DFT results

When a Hf atom (bonded to 4 N, and to O of the surface) of intact adsorbed Hf(NEtMe)4 on (2×2)-O_hcp/Ru(0001) at θ_O = 0.25 (coverage 0.57 per nm²) is calculated with r2SCAN+rVV10, the min. Hf-N bond distance is 2.03 angstrom, the d_max(Hf–N) is 2.24 angstrom, the Hf(adsorbate)-O(surface) bond distance is 2.10 angstrom and the height z (z = 0 at the top heavy atom of the adsorbate-free surface) is 2.0 angstrom.

When one impact of a neutral 50 eV Ar atom on bare monoclinic HfO2(-111) (incident at 75° from the normal, on a line that passes 0.52 Å from O at the top and 1.84 Å from Hf 0.9 Å below the top, slab at 0 K, depths below the host's highest atom, negative above it) is calculated with r2SCAN molecular dynamics (remark: one trajectory, not a mean), the projectile dNN (t = 112.5 fs) is 3.27 angstrom.

We ran RPBE on r2SCAN geometries on solute Hf atoms in titanium diboride (TiB2) (space group P6/mmm) (rich limits set by the pure elements or spontaneous vacancies, ignoring other compounds) (remark: the same calculation in r2SCAN missed its lab check; may not be converged with the cell's size; this route is in doubt) and found that its activation energy for Ti-vacancy-mediated diffusion at equilibrium under Ti-rich conditions, referenced to the most stable site is 11.22 eV and its equilibrium activation energy Q for diffusion via Ti vacancies in the B-rich limit, measured from its lowest-energy site is 8.11 eV.

We ran r²SCAN on an ordered alloy formed by replacing 1 out of every 16 Mo atoms with Re in molybdenum (Mo) (space group Im-3m) (neutral Mo15Re cell of symmetry Pm-3m, in tension along [100], other stresses relaxed) and found that its transverse strain ε⊥ orthogonal to [010] and the load under an applied tensile strain of 13.8% is -3.8 % and its transverse strain ε⊥ orthogonal to [010] and the load under an applied tensile strain of 15% is -4.4 %.

We ran LAK on r2SCAN geometries on α-Ga2O3 (R-3c) with Si on 1.56% of the Ga sites (6.5×10²⁰ cm⁻³) (periodic array of neutral dopants, at the undoped r2SCAN lattice, no spin-orbit coupling) (remark: not checked against measurements) and found that its root-mean-square matrix element for electron scattering by dopants, multiplied by the cell volume, at wavevector transfer 0.59 Å⁻¹ and 1.04 eV from the band edge is 11 eV Å³.

When substitutional cobalt on the aluminum site in Ga3AlP4 (space group P-43m) (an ordered alloy) is calculated with r2SCAN with HSE06 band edges (remark: less sure for a partly filled d or f shell; a charge may not be stable; this method missed its lab check), the E(-/2-) - E_VBM is 2.13 eV and the E_CBM - E(-/2-) is 0.15 eV.

When substitutional strontium on the zirconium site next to substitutional tantalum on the zirconium site in baddeleyite (zirconia) (charge 0, spin 1/2, about C1 symmetry, nucleus: O with 1 O at 2.09 Å and 4 Zr at 2.22 to 2.47 Å, 2.09 Å from the atom with the most spin) is calculated with r2SCAN on HSE06 geometries (remark: this charge is never the stable one; in a test radical the isotropic part was over 25% off the all-electron value), the ¹⁷O Fermi contact term is -98.0 MHz and the A_dip(¹⁷O) (A∥ = A_iso + 2A_dip) is -68.8 MHz.

We ran r2SCAN+rVV10 on the polar Pca2₁ phase of HfO2 with 6.25 cat.% Y and 3.12 cat.% W (stress-free, one quasi-random Hf29Y2WO64 cell, uniform polarization reversal through the tetragonal structure) and found that its average relative displacement of anions and cations on polarization reversal is 0.567 angstrom and its Z* of an anion averaged over its travel is -1.95 e.

We ran r2SCAN+rVV10//rev-vdW-DF2 on the reaction CH3CH* → CH2CH* + H* on Si/Ti-terminated Ti5Si3(0001) (remark: not checked against measurements; run without spin, with rev-vdW-DF2's change with spin added; the program warned about an electronic state) and found that its reaction energy relative to isolated adsorbed species, without coadsorbate interactions is -1.13 eV.

When beryllium and zirconium co-doped zinc blende AlN, 12.5 at.% Be and 12.5 at.% Zr on the cation sublattice (stress-free, one quasi-random Al36Be6Zr6N48 cell) is calculated with DFT-LDA (remark: not checked against measurements), the unit-cell edge length a is 4.373 angstrom.

We ran PBEsol ΔSCF on r2SCAN+rVV10 geometries on a surface Si atom (bonded to 3 N, and to As of the adsorbate; 0.3 Å below the adsorbate-free surface's top heavy atom) beside reacted AsH3 (split into AsH (on N and Si), H (on Si) and H (on N)) on bare (0001) β-Si3N4 (coverage 0.67 per nm²) (remark: its lab check passed, but had no case like this; the surface is metastable, as it has a lower form; other products may be lower) and found that its Si 2p3/2 binding energy (referenced to the vacuum level of the adsorbate-free surface, calibrated to one measured line) is 106.57 eV and its Si 2p3/2 binding energy shift relative to the substrate peak is -0.15 eV.

When an O atom (neighbours Ga at 1.86 Å (which has 4 O), Zn at 1.93 Å (4 O), Zn at 1.95 Å (4 O)) in amorphous gallium-zinc oxide (1:2 Ga:Zn) (defect-free, quenched sample 4, 1 eV broadening, energy scale calibrated to ZnO's measured peak) is calculated with r2SCAN with half a core hole (remark: such values missed their lab check; a learned potential made the glass), the O K-edge XANES onset energy at σ = 0.25 Mb is 532.21 eV, the O K-edge XAS centroid (528–548 eV) is 538.84 eV, the photon energy of the 1st of 3 absorption maxima at the oxygen K edge is 535.1 eV, the O K-edge XAS peak position (peak 2 of 3) is 537.8 eV and the photon energy at the 3rd of 3 O K-edge absorption maxima is 542.8 eV.

When an O atom (bonded to 2 In and 1 Ga; 3.68 Å from the defect) at an O vacancy holding one H (charge -1; as H on metal; the missing O was bonded to 2 In, 1 Ga and 1 Zn; nearest metals Zn at 2.0 Å, In at 2.2 Å, In at 2.3 Å, Ga at 2.5 Å and Ga at 3.3 Å) in amorphous 4:1:1 indium-gallium-zinc oxide is calculated with r²SCAN (remark: not checked against measurements; a learned potential made the glass; it may ionize in a larger cell; metals trap two of the electrons, and in HSE06 such forms are almost never as stable as charge +1; without the cell's charged background, about 0.2 eV higher per unit of positive charge; with the core hole its sign may differ), the initial-state ΔBE(O 1s) vs. the O mean in the defect-free film is -0.26 eV and the initial-state ΔBE(O 1s) vs. the same atom without the defect is -0.18 eV.

When the reaction Ni(dmap)2* → Ni(dmap)* + dmap* on Al-terminated Ni2Al3(10-11) (dmap: 1-dimethylamino-2-propoxide) is calculated with RPBE//rev-vdW-DF2 (remark: this method puts whole depositions too far uphill), the reaction energy relative to isolated adsorbed species, without coadsorbate interactions is -1.13 eV.

We ran RPBE ΔSCF on r2SCAN+rVV10 geometries on an O atom (bonded to H and C, and to 2 Ta of the surface) of intact adsorbed acetic acid on bare Ta(110) (coverage 0.81 per nm²) (remark: at best metastable, as a reacted form is lower) and found that its EB(O 1s) (EF = 0, calibrated to one experimental line) is 534.10 eV.

We ran RPBE//r2SCAN+rVV10 on the etch step *Ta + *OH + HBr(g) → *Ta-Br + H2O(g) (HBr turning OH into H2O) on amorphous Ta2O5 with a surface OH density of 4.7 nm⁻² (at a site with one Ta that starts bonded to O at 1.86, O at 1.90, O at 1.93, O at 1.97, O at 2.16 and O at 2.17 Å, 1.27 nm² cell) (remark: not checked against measurements; a better way to the gas may need less; one patch of a glass that a learned potential made; the surface is metastable, as it has a lower form) and found that its desorption energy of the gas-phase product is -0.17 eV.